First-principles data

Formula & Symmetry & System & Functional & Remark & Result \\
\hline
GaN & - & Zn in an interstitial position, defect charge +2, conc. 1E20 cm-3, temp. 300 K, relaxation-time approx., w/o free-carrier scattering & r2SCAN + T-matrix and Boltzmann transport & this method missed its lab check on dopants that give free carriers; the defect's scattering is probably a little low & phonon frequency f_50 at 50% of the accumulated κ$_{ph}$ 1.8 THz; phonon mean free path at 50% cumulative thermal conductivity 1200 nm \\
amorphous In-Ga-O with In:Ga = 3:1 & - & O atom (bonded to 4 In at 2.07 to 2.21 Å), sample 1, generated by quenching, no defect introduced & LAK on r2SCAN geometries & such values missed their lab check; a learned potential made the glass & ¹⁷O QCC (C_Q) 1.82 MHz \\
Si0.5Ge0.5(100)-(2×1), with one H on each dimer atom & - & etch step (*Ge)2(*GeH)Si(OH) + H2O(g) + H2O(g) → (*Ge)(*GeH)Si(OH)2 + *GeH + H2O(g) (H2O breaking the Si-Ge back bond, with a second H2O as the proton's relay), at the Si that starts bonded to O at 1.66, Ge at 2.39, Ge at 2.39 and Ge at 2.46 Å, whose 2.39 Å bond breaks, 1.22 nm² cell & transition-state theory on r2SCAN+rVV10 & this method missed its lab check on barriers; one random arrangement of the alloy & decadic logarithm of the barrier-crossing rate constant in s⁻¹ from the adsorbed state at 25 °C -9.9; decadic logarithm of the barrier-crossing rate constant in s⁻¹ from the adsorbed state at 250 °C -1.0; decadic logarithm of the barrier-crossing rate constant in s⁻¹ from the adsorbed state at 600 °C 3.7 \\
wurtzite ZnO with Ca on 8.33% of the cation sites & - & (0001) film at +1% biaxial strain, one quasi-random Zn44Ca4O48 cell, single domain & LDA & the same calculation in r2SCAN+rVV10 missed its lab check & effective thin-film piezoelectric coefficient d$_{33}$,f (substrate-clamped, along the surface normal) 9.25 pm/V \\
Rh & No. 225 & Rh-site Cd at the (111) ISF & r²SCAN & this method missed its lab check & change in fault energy per 1% of sites, estimated for a dilute random solid solution -9.2 mJ/m² \\
gaseous TiCl3(NC4H8) & - & name: trichloro(pyrrolidino)titanium & binary-encounter-Bethe (BEB) theory on Hartree-Fock orbitals with an ωB97M-V threshold & not checked against measurements; Hartree-Fock's electronic state may differ from DFT's & total electron-impact ionization cross section at the peak 23.1 Å²; energy of the electron-impact ionisation cross-section maximum 76 eV \\
Cu & Fm-3m & Si-Cl pair (Si on Cu's site and Cl on Cu's site), 108-site supercell, 3.75 Å apart, on lattice sites 3.57 Å apart, sharing 4 host neighbours & r²SCAN & - & minimum Cl-Cu distance 2.50 angstrom; Cl off-site displacement 0.19 angstrom \\
AlMe2Cl adsorbed on amorphous SiO2 with 4.1 Si-CH3 per nm² & - & adsorbed as the whole molecule, 0.69 per square nanometre & rev-vdW-DF2//r2SCAN+rVV10 & not checked against measurements; one small patch, and a learned potential made the glass; counts from the monomer, though the vapour can be largely dimers & E$_{ads}$ (negative for stable adsorption) -0.87 eV \\
a-InGaZnO (In:Ga:Zn = 10:1:1) & - & In atom (bonded to 6 O; 2.80 Å from the defect) at an O vacancy holding one H (charge -1; as H on metal; the missing O was bonded to 4 In; nearest metals In at 1.7 Å, In at 1.9 Å, In at 2.2 Å, In at 3.1 Å and In at 3.7 Å) & r²SCAN & such values missed their lab check, which had only other elements; a learned potential made the glass; it may ionize in a larger cell; metals trap two of the electrons, and in HSE06 such forms are almost never as stable as charge +1 & ¹¹⁵In quadrupolar coupling constant C_Q 325 MHz; asymmetry parameter η of the electric field gradient tensor 0.50 \\
NiW$_3$B$_3$ & No. 63 & r²SCAN geometry, a < b < c setting & r2SCAN + SOC & - & mean Fermi velocity v$_F$ 4.89 ×10⁵ m/s \\
gas-phase reaction RhCp(CO)(N2) → RhCp(CO) + N2 & - & - & CCSD(T)//PBE0-D3(BJ) & not checked against measurements; a ground state's spin is unsure & BDE at 298 K 106.0 kJ mol⁻¹ \\
neutral Co atom interacting with a neutral Bi atom in vacuum & - & lowest state identified, atoms colliding head-on, vs. initial relative kinetic energy & scalar-relativistic MP2 & not checked against measurements; lacks spin-orbit coupling, which matters here; less sure, as one determinant describes the pair poorly & r$_{min}$ at 1 eV 1.971 angstrom; r$_{min}$ at 3 eV 1.864 angstrom; r$_{min}$ at 100 eV 1.148 angstrom \\